DFT results

Formula  Space group  System  Method  Remark  Ideal compressive strength σc (first local maximum in true stress) [GPa]  Compressive engineering strain at peak stress [%]
cubic GaSb  F-43m  under uniaxial compression along [110], all other stress components relaxed  RPBE  not checked against measurements  11.8  15